Calculated properties

Compound	Symmetry	Case	Theory	Bader charge of Zr (one atom 3.1 Å from the defect's centre) [e]	Bader charge of O (one atom 3.1 Å from the defect's centre) [e]	Bader charge of O (one atom 3.5 Å from the defect's centre) [e]	Bader charge of O (one atom 3.9 Å from the defect's centre) [e]	Bader charge of O (one atom 4.0 Å from the defect's centre) [e]	Bader charge of O (one atom 4.1 Å from the defect's centre, the lower in value of 2 sorts there) [e]
monoclinic ZrO2	P21/c	Hf on Zr's site next to La on Zr's site, charge -1	DFT-r2SCAN	2.65	-1.35	-1.29	-1.31	-1.36	-1.35